First-principles data

* solid Al2(OSiMe3)2Cl4, molecular crystal, space group P21/c, 2 formula units per primitive cell: PBE0-D4//rev-vdW-DF2 (remark: the same calculation in rev-vdW-DF2 missed its lab check on differences between like compounds; melting and decomposition are ignored; this method overstates metal-organics' vapor pressures, on average over tenfold) decadic logarithm of the saturation pressure p$_{sat}$ in Pa at 25 °C -0.4, decadic logarithm of the saturation pressure p$_{sat}$ in Pa at 50 °C 1.0, decadic logarithm of the saturation pressure p$_{sat}$ in Pa at 100 °C 3.2, decadic logarithm of the saturation pressure p$_{sat}$ in Pa at 150 °C 4.8, sublimation temperature at 1 Torr vapor pressure 348 K
* silicon-rich hydrogenated amorphous silicon nitride (SiN:H) with 13% H (modelled as Si52N56H16), reaction Si-H + HF → Si-F + H2 of one molecule with one Si-H bond, at one 1.47 Å bond picked as typical, with the attacked Si bonded to 1 H and 3 N, and the leaving H to 1 Si: rev-vdW-DF2 on r2SCAN+rVV10 geometries (remark: barely checked against measurements; the glass is a bond-switching model; probably about 0.2 eV too low, to judge by coupled cluster on molecules) TS energy (relative to the isolated molecule and bare glass) 1.10 eV, reaction barrier measured from the molecule's most stable state beside the bond 0.79 eV
* ZrO$_2$ with the monoclinic P21/c structure, Y acceptors on 6.25% of the cation sublattice, O-site vacancies (1.56%) providing charge compensation, -3% biaxial strain relative to the polar phase's (001) plane, lowest-energy orientation for this phase, one Zr$_{30}$Y$_2$O$_{63}$ SQS cell: r2SCAN+rVV10 (remark: not checked against measurements) relative energy with respect to the ferroelectric Pca2_1 film -8.3 meV per formula unit
* freestanding HfO$_2$ membrane with (101) faces and 16 cation layers, derived from the polar oIII polymorph (Pca2_1), polar axis ∥ c, adsorbate-free, P+ and P− faces refer to the as-cut slab: r2SCAN+rVV10 (remark: not checked against measurements) polymorph energy of the bulk from which the slab was cut, measured from the monoclinic (P21/c) bulk 44.8 meV per cation
* non-crystalline Ga$_2$O$_3$, O atom (bonded to 3 Ga at 1.84 to 1.94 Å), defect-free, melt-quenched sample 2: LAK on r2SCAN geometries (remark: such values missed their lab check; a learned potential made the glass) oxygen-17 quadrupolar coupling C_Q 4.97 MHz
* 4H-silicon carbide, H–vacancy defect pair (H$_{\mathrm{i}}$–V$_{\mathrm{Si}}$), 4H polytype, charge -3, on the Si site with 4 C at 1.88 to 1.89 Å, atom: C with 1 H at 1.10 Å and 3 Si at 1.85 to 1.87 Å, 1.1 Å from the defect: r2SCAN ΔSCF (remark: such values missed their lab check; it made C-H's shift too negative) carbon 1s core-electron binding energy minus its value at the same site in the defect-free lattice -1.33 eV, C 1s XPS chemical shift vs. the mean of all carbon sites in the defect-free crystal -1.36 eV
* vacant N site near the junction of Si$_3$N$_4$ with the (001) surface of Si, layer: amorphous Si$_3$N$_4$, distance from interface 2: 2.3 Å, bonded atoms: 3 Si: hybrid DFT (HSE06) (remark: one site in one model) net spin moment, q = -1 0.00 μB, minimum Si–Si distance across the vacancy (q = -1) 2.46 Å
* elementary reaction *Al(Me-amd)(C$_2$H$_5$)$_2$ → *Al(Me-amd)(C$_2$H$_5$) + *C$_2$H$_5$ on CoAl(110) (Al/Co termination), Me-amd: N,N'-dimethylacetamidinate: rev-vdW-DF2 (remark: this method missed its lab check) barrier height from the adsorbed reactant to the transition state 0.23 eV, apparent activation energy relative to the gas-phase reactant -1.69 eV
* amorphous Si3N4 with 4.3 NH2 and 4.3 NH per nm², reaction [C11H19O2]* + MoCl5 → Cl* + [C11H19O2]MoCl4 at a full inhibitor layer of 2,2,6,6-tetramethyl-3,5-heptanedione (enol) (bound by Hthd + NH2* → C11H19O2* + NH3; 1.7 per nm²), 1.16 nm² cell, gas at 10 Pa: transition-state theory on r2SCAN+rVV10 (remark: not checked against measurements; a structure isn't fully relaxed; from a constrained structure, not a true saddle; its edge-sharing tetrahedra may be unusually reactive; its electronic state is in doubt; one patch of a glass that a learned potential made; the slab has a lower form; with estimated vibrations) log10 of the prefactor of the reaction from the adsorbed state in s⁻¹ at 400 °C 10.5, log10(k/s⁻¹) from the adsorbed state at 400 °C -28.2
* GeAsSe (Pnna), Si on Se's site: hybrid DFT (HSE06) closest silicon–germanium distance, charge state +2 2.33 Å, off-center displacement of Si (charge state +2) 1.09 Å, closest silicon–germanium distance, charge state 0 2.36 Å, off-center displacement of Si (charge state 0) 0.75 Å, closest silicon–germanium distance, charge state -2 2.39 Å, off-center displacement of Si (charge state -2) 0.37 Å
* polar orthorhombic (Pca21) ZrO$_2$ with Yb on 12.5% of the cation sites and compensating vacancies on 3.12% of the O sites, zero stress, one Zr$_{28}$Yb$_4$O$_{62}$ special quasirandom structure (SQS): DFT (PBEsol) (remark: not checked against measurements; 4f levels left out) theoretical band-gap energy (counting any defect levels) 3.60 eV
* AlN(10$\bar{1}$0) with NH$_2$ and H coadsorbed one per site on all first-layer Al and N atoms respectively, gain peak (mostly the bend of NH bonded to Al and Si) in the infrared difference spectrum (after less before, reacting groups only, field normal to the surface, 20 cm-1 line width) of the step N-H* + SiMe3(NMe2) → N-SiMe3* + HNMe2, supercell cross-section 0.9 nm²: r2SCAN+rVV10 (remark: the product may have lower forms) harmonic frequency ω 1185 cm-1
* a-In-Ga-O (cation ratio In:Ga = 1:2), Ga atom (neighbours O at 1.83, 1.91, 1.99, 2.02 and 2.11 Å; nearest metal Ga at 2.98 Å; 2.09 Å from the defect) at an O vacancy (charge +1; the missing O was bonded to 1 In and 3 Ga; nearest metals In at 2.0 Å, Ga at 2.1 Å, Ga at 2.2 Å, Ga at 2.4 Å and Ga at 3.1 Å): DFT (r2SCAN) (remark: not checked against measurements; a learned potential made the glass; this method's Ga and In couplings were 30 to 70% too small in two measured radicals; the isotropic part lacks core polarization; this form is never the stable one in HSE06) Fermi contact term of the ⁶⁹Ga nucleus 203 MHz, smallest-magnitude ⁶⁹Ga A-tensor principal value 195 MHz, ⁶⁹Ga HFC tensor principal value of intermediate magnitude 196 MHz, ⁶⁹Ga HFC tensor principal value of greatest magnitude 217 MHz
* MeOH adsorbed on W(110), with half a layer of O in threefold hollows (2×1), molecular adsorbate, areal density 0.88 nm⁻²: RPBE (remark: not checked against measurements) adsorbate binding energy E$_b$ (more negative = stronger binding) -0.18 eV
* SiMe3(NEt2) adsorbed on hydroxylated monoclinic ZrO2(-111), with 4.5 bridging OH per nm², molecular adsorbate, areal density 0.75 nm⁻²: r2SCAN+rVV10 energy cost of deforming the surface to its adsorbed geometry 0.18 eV, adsorbate deformation energy 0.08 eV, adsorbate-slab interaction energy, excluding deformation energies -1.18 eV, dispersion component of the adsorption energy from the nonlocal correlation functional -0.56 eV
* CH$_3$C(ads) on Rh(111), cell cross-section 1.01 nm^2: r2SCAN+rVV10//rev-vdW-DF2 (remark: the slab's lower magnetic state isn't used) average formation energy per adsorbate at a coverage of 8.9 nm⁻², relative to gas-phase CH$_4$ and H$_2$ 1.30 eV, average formation energy per adsorbate at a coverage of 9.9 nm⁻², relative to gas-phase CH$_4$ and H$_2$ 1.50 eV
* rhombohedral InGaZnO$_4$ (R3m) with Lu substituting for 25% of the Zn (3.1×10²¹ dopants per cm³), layered Ga/Zn ordering, periodically repeated neutral impurities, r2SCAN lattice of the pure host crystal, spin-orbit coupling not included: TASK on r2SCAN geometries (remark: not checked against measurements) Fermi energy measured from the bottom of the conduction band for rigid filling of the undoped host bands with as many electrons 1.899 eV, DOS at the Fermi level in the rigid-band approximation (undoped host, same electron density) 3.3e+21 per eV per cm³
* O_i defect in amorphous In-Ga-Zn oxide, cation ratio In:Ga:Zn = 2:1:3, at a site where it rests at charge 0 as a peroxide ion, with O bonded to In at 2.16 Å, In at 2.25 Å, In at 2.29 Å, and O bonded to Zn at 2.07 Å, Zn at 2.10 Å, Fermi level at the conduction band minimum, against ½O2: hybrid DFT (HSE06) (remark: a learned potential made the glass; not checked against measurements, and a related check on crystals missed; one site in one model; includes a lasting rearrangement of the glass) energy of formation for charge state -2 -0.54 eV
* aqueous-phase Si–F hydrolysis of Si(OH)$_3$-F by H2O, associative pathway in pure water, 3 extra explicit H2O: LC-ωPBE-D3(BJ)/SMD//B3LYP-D4 (remark: this method missed its lab check) free energy of the pre-reaction complex with respect to the isolated reactants at 25 °C 8.8 kJ mol⁻¹, Gibbs free energy of the first transition state (Si-O bond formation and 2 H transfers) relative to the separated reactants at 25 °C 55.5 kJ mol⁻¹, ΔG(INT) vs. separated reactants (adduct, 25 °C) 44.7 kJ mol⁻¹, Gibbs free energy change ΔG on going from the separated reactants to the second TS (Si–F scission) at 25 °C 76.8 kJ mol⁻¹, G$_{rel}$ of the product complex (25 °C, reference: infinitely separated reactants) 24.1 kJ mol⁻¹
* gas-phase reaction TaF4(hmds) → TaF4 + hmds, hmds: bis(trimethylsilyl)amido: a collision-limit estimate on PBE0-D3(BJ) (remark: not checked against measurements) log10 of an upper bound on the high-pressure rate constant in s⁻¹ at 200 °C -25.7, log10 of an upper bound on the high-pressure rate constant in s⁻¹ at 300 °C -17.5, log10 of an upper bound on the high-pressure rate constant in s⁻¹ at 400 °C -11.7
* low-density amorphous structure of InGaZnO$_4$ at 5.53 grams per cubic centimetre, O atom (bonded to 2 In and 2 Zn; 3.05 Å from the defect) at an O vacancy (charge 0; the missing O was bonded to 2 In and 1 Ga; nearest metals In at 1.5 Å, Ga at 1.7 Å, In at 2.5 Å, Zn at 3.2 Å and In at 3.5 Å): LAK on r2SCAN geometries (remark: such values missed their lab check; a learned potential made the glass) oxygen-17 quadrupolar coupling C_Q 2.57 MHz
* lone Au atom on a free-standing graphene sheet with a 555777-type double vacancy, as adsorbed: r2SCAN+rVV10 Bader charge of Au 0.02 e, μ_Au (Hirshfeld) 0.00 μB, M$_{tot}$ 0 μB, nearest-neighbour Au–C distance 2.08 Å
* dried non-crystalline SiO$_2$ with strained, surface-exposed Si and free OH at an areal density of 1.4 nm⁻², Cl atom (in Cl3Si; bonded to Si; accepting an H bond from O; one of 3 alike) of reacted SiCl4 (split into Cl3Si (on O) and Cl (on Si)), adsorbed at a surface density of 0.69 × 10¹⁴ per cm²: HSE06 ΔSCF on r2SCAN+rVV10 geometries (remark: its lab check passed, but had no case like this; one small patch, and a learned potential made the glass; the surface is metastable, as it has a lower form; other products may be lower) Cl 2p3/2 XPS binding energy referred to the vacuum level of the surface before adsorption and calibrated to a single measured peak 206.17 eV
* the Si adatom on Si/Ta-terminated C40 TaSi2(11-20), ideal cut, lowest-energy termination: RPBE (remark: the same calculation in r2SCAN missed its lab check on pure metals' adatoms; this ideal face wouldn't be stable in equilibrium) diffusion barrier E$_m$ along [001] 1.23 eV, activation energy for migration across [001] 1.17 eV